- Ti2HfKN4 [P21/m]: the RPA on the rivals' mixture (on r2SCAN's orbitals) RPA energy with respect to decomposition products 42 meV per atom
- AcB2C [R-3m]: the RPA on the rivals' mixture (on r2SCAN's orbitals) RPA energy with respect to decomposition products 71 meV per atom
- Zr2Si2AsTe [P4/nmm]: the RPA on the rivals' mixture (on r2SCAN's orbitals) RPA energy with respect to decomposition products 32 meV per atom
- RbThS2 [R-3m]: the RPA on the rivals' mixture (on r2SCAN's orbitals) RPA energy with respect to decomposition products 65 meV per atom